Simulation summary

We ran r2SCAN+rVV10 on a TmTl (100)/distrontium silicide (001) junction, fit 2 and found that its minimum distance across the interface d_min is 2.89 Å and its interfacial dipole shift is 1.28 eV.
When a tantalum (110)/Ga₂AsP (100) [zincblende (110)] junction is calculated with r2SCAN+rVV10, the minimum distance across the interface d_min is 2.51 Å and the interfacial dipole shift is 0.457 eV.
When a LaMg₂ (100)/RbHgF₃ (100) junction, fit 2 is calculated with r2SCAN+rVV10, the minimum distance across the interface d_min is 1.84 Å.
When a rhenium (0001)/rhombohedral gallium oxide (0001) junction is calculated with r2SCAN+rVV10, the minimum distance across the interface d_min is 2.38 Å and the interfacial dipole shift is 0.933 eV.
When a LaZn (100)/zinc indium telluride (100) junction is calculated with r2SCAN+rVV10, the minimum distance across the interface d_min is 2.70 Å and the interfacial dipole shift is -1.89 eV.
We ran r2SCAN+rVV10 on a gold (110)/KTbS₂ (10-14) junction and found that its minimum distance across the interface d_min is 2.44 Å and its interfacial dipole shift is 1.73 eV.
We ran r2SCAN+rVV10 on a LaRh₂ (111)/rhombohedral molybdenum disulfide (0001) junction and found that its minimum distance across the interface d_min is 2.36 Å and its interfacial dipole shift is -1.78 eV.
When a vanadium nitride (100)/potassium iodide (110) junction is calculated with r2SCAN+rVV10, the minimum distance across the interface d_min is 2.92 Å and the interfacial dipole shift is 0.449 eV.
We ran r2SCAN+rVV10 on P6222 NbSi2(0001) on P3121 GeO2(10-10) and found that its minimum distance across the interface d_min is 1.70 Å.
When a titanium trialuminide (101)/CaMgC₂O₆ (10-14) junction is calculated with r2SCAN+rVV10, the minimum distance across the interface d_min is 1.92 Å and the interfacial dipole shift is 1.30 eV.
When a copper (111)/copper gallium oxide (01-12) junction is calculated with r2SCAN+rVV10, the minimum distance across the interface d_min is 2.07 Å and the interfacial dipole shift is 0.604 eV.
We ran r2SCAN+rVV10 on a HoRh (110)/trigonal silica (01-11) junction and found that its minimum distance across the interface d_min is 2.28 Å.
When a titanium carbide (100)/germanium (100) junction is calculated with r2SCAN+rVV10, the minimum distance across the interface d_min is 1.99 Å and the interfacial dipole shift is 0.243 eV.
When a calcium (100)/germanium (100) junction, fit 2 is calculated with r2SCAN+rVV10, the minimum distance across the interface d_min is 2.92 Å and the interfacial dipole shift is -1.28 eV.
We ran r2SCAN+rVV10 on a platinum (111)/titanium dioxide (100) (P4₂/mnm) junction and found that its minimum distance across the interface d_min is 2.05 Å and its interfacial dipole shift is 0.0959 eV.
We ran r2SCAN+rVV10 on a gold (111)/zirconium germanate (103) junction, fit 3 and found that its minimum distance across the interface d_min is 2.23 Å and its interfacial dipole shift is -1.26 eV.
When a lead (100)/bismuth oxysulfide (021) junction is calculated with r2SCAN+rVV10, the minimum distance across the interface d_min is 2.36 Å and the interfacial dipole shift is 0.214 eV.
We ran r2SCAN+rVV10 on a HoRh (100)/AgCd₂GaS₄ (100) junction and found that its minimum distance across the interface d_min is 2.57 Å and its interfacial dipole shift is -1.02 eV.
We ran r2SCAN+rVV10 on a palladium monotelluride (10-10)/ruthenium monosilicide (110) junction and found that its minimum distance across the interface d_min is 2.32 Å and its interfacial dipole shift is -0.252 eV.
When a manganese arsenide (10-11)/Sb₂Te₂Se (0001) junction is calculated with r2SCAN+rVV10, the minimum distance across the interface d_min is 2.66 Å and the interfacial dipole shift is -1.20 eV.
We ran r2SCAN+rVV10 on Fm-3m Au(100) on P-43m Cu3TaSe4(100) and found that its minimum distance across the interface d_min is 2.60 Å.
When a LaPd₃ (100)/NaTlO₂ (10-14) junction is calculated with r2SCAN+rVV10, the minimum distance across the interface d_min is 2.18 Å and the interfacial dipole shift is -0.399 eV.
We ran r2SCAN+rVV10 on a titanium nitride (100)/platinum diphosphide (100) junction and found that its minimum distance across the interface d_min is 2.55 Å and its interfacial dipole shift is -3.11 eV.
We ran r2SCAN+rVV10 on a trimolybdenum silicide (100)/CaMgC₂O₆ (10-14) junction and found that its minimum distance across the interface d_min is 2.30 Å and its interfacial dipole shift is 1.23 eV.